r2SCAN predicts that HoHSe (P-6m2) has an electron band mass of 0.26 mₑ.
r2SCAN+rVV10 gives CsGeAt3 (R3m) an electron band mass of 0.22 mₑ.
r2SCAN gives Ca3SiO5 (P63mc) an electron band mass of 0.51 mₑ.
r2SCAN+rVV10 gives C13H24ClNO (P-1) an electron band mass of 23.00 mₑ.
r2SCAN predicts that KTaWO6 (Ima2) has an electron band mass of 1.70 mₑ.
r2SCAN gives Na2Hg2PoO6 (C2/m) an electron band mass of 0.87 mₑ.
r2SCAN predicts that K2IrCl4F2 (C2/m) has an electron band mass of 6.40 mₑ.
r2SCAN+rVV10 predicts that C21H14N2O2 (P-1) has an electron band mass of 5.40 mₑ.